tetragonal TaNbSi2Sb2 (P4mm, #99) by r2SCAN meta-GGA -> avg. Bader charge (Ta) 0.97 e, avg. Bader charge (Nb) 0.91 e, avg. Bader charge (Si) -0.42 e, avg. Bader charge (Sb) -0.52 e